DFT results

Task: estimate the HSE06 result for Ga$_{4}$C$_{3}$ (space group #166) (under biaxial strain of +1.6% in the (0001) plane, other dimensions fixed) (remark: without LO-TO splitting).
Answer: highest phonon wavenumber at q = 0 (without LO–TO splitting) 693 cm-1

Q: What does HSE06 give for CuAg (space group #129) (remark: doubtful: it includes the strain energy of another functional's geometry)?
A: The ΔE$_{f}$ is 0.07 eV atom⁻¹.

Q: What does PET-OMat-S+D3(BJ) (machine-learned potential) give for monoclinic GaPS2Se2 (space group C2)?
A: The modulus of rigidity (Hill average) is 18.65 GPa, the modulus of elasticity (Hill average) is 46.81 GPa, the ν$_{VRH}$ is 0.255, the aggregate compressional wave velocity V$_{P}$ is 3.859 km/s, the transverse sound velocity v$_{t}$ of the polycrystalline aggregate is 2.213 km/s and the Debye characteristic temperature from elastic data is 255.7 K.

Task: estimate the PET-OMat-S (machine-learned potential) result for Ag$_{2}$InGaTe$_{4}$ (space group #82) (external pressure of 2 GPa) (remark: without LO-TO splitting).
Answer: highest phonon wavenumber at q = 0 (without LO–TO splitting) 196 cm-1